At the vdW-DF level, the (100) surface of KIO2F2 [Pca21] (4.1 Å film) shows an electron affinity (EA) of 2.53 eV.